| formula | space group | theory | result |
|---|---|---|---|
| triclinic YAu4P2F | No. 1 | r2SCAN+rVV10 | density 10.82 g/cm³; energy above competing phases 147 meV/atom; cohesive energy 4.41 eV/atom; states at Fermi level 0.15 per eV per atom |
| tetragonal YTa3V2Fe12 | No. 119 | r²SCAN | density 9.44 g/cm³; energy above competing phases 91 meV/atom; cohesive energy 5.19 eV/atom; states at Fermi level 1.04 per eV per atom |
| monoclinic Zn2PN3 | No. 9 | r²SCAN | density 5.41 g/cm³; energy above competing phases 15 meV/atom; cohesive energy 3.98 eV/atom |
| monoclinic RuO3 (ruthenium trioxide) | No. 14 | r2SCAN+rVV10 | density 5.73 g/cm³; cohesive energy 4.63 eV/atom; states at Fermi level 0.438 per eV per atom |
| Cr6Co3NiSi2C2 | R-3m | r²SCAN | density 7.05 g/cm³; energy above competing phases 15 meV/atom; cohesive energy 4.78 eV/atom; states at Fermi level 0.31 per eV per atom |
| LaVF7 | P21/c | r2SCAN+U+rVV10 | density 4.37 g/cm³; energy above competing phases 16 meV/atom |
| orthorhombic MnRhBi3 | No. 65 | r2SCAN+rVV10 | density 10.42 g/cm³; cohesive energy 3.55 eV/atom; states at Fermi level 0.38 per eV per atom |
| InRuO4 | P21212 | r²SCAN | density 6.69 g/cm³; energy above competing phases 36 meV/atom; cohesive energy 4.68 eV/atom |
| orthorhombic Sr2Zn2SiN4 | No. 62 | r²SCAN | density 5.11 g/cm³; energy above competing phases 38 meV/atom; cohesive energy 4.19 eV/atom |
| Ga5C4 | P-1 | r²SCAN | density 3.10 g/cm³; energy above competing phases 87 meV/atom; cohesive energy 4.87 eV/atom; states at Fermi level 0.19 per eV per atom |
| tetragonal Co2GeS4 | No. 121 | r²SCAN | density 3.75 g/cm³; energy above competing phases 17 meV/atom; cohesive energy 4.06 eV/atom |
| orthorhombic Fr2PtSb2 | No. 63 | r2SCAN+rVV10 | density 7.34 g/cm³; energy above competing phases -23 meV/atom |